DFT results

r2SCAN+rVV10 run on Si2HI in P21, No. 4 finished: nearest neighbours (Si–H) = 1.49 Å, nearest neighbours (Si–Si) = 2.34 Å, nearest neighbours (Si–I) = 2.47 Å